Simulation summary

The (110) surface plane of B2 zirconium cobalt was studied in r2SCAN, where its γ_surf equals 2.00 J m⁻².